Simulation summary

At the r²SCAN+rVV10 level, a Si dangling bond with three Si back-bonds in the near-interface region of Si(001) covered by Al2O3 (0.5 Å into the Si from interface 2, the lower (001) face of Si against Al2O3, total charge 0, reaction: Si-H + H2O → Si-OH + H2) (remark: one path at one site in one model; not checked against measurements) shows an energy at the top of the reaction barrier, taking the isolated uncharged passivated site plus H2O in vacuum as zero of 1.16 eV and a final-state energy minus the summed energies of the separate neutral passivated site and gas-phase H2O molecule of -0.99 eV.

At the DFT-r2SCAN level, a Ge dangling bond (backed by two Si and one Ge) near the interface of SiO2 on relaxed Si0.25Ge0.75(001) (0.9 Å into the Si0.25Ge0.75 from interface 1, total charge 0, reaction: Ge-H + H2O → Ge-OH + H2) (remark: one path at one site in one model; an end point may not be fully relaxed; not checked against measurements) shows an energy at the top of the reaction barrier, taking the isolated uncharged passivated site plus H2O in vacuum as zero of 1.62 eV.